## TiO2(B)
r²SCAN results
smallest first-neighbour distance of titanium: 1.764 Å
maximum first-shell Ti–neighbour separation r_max: 2.132 Å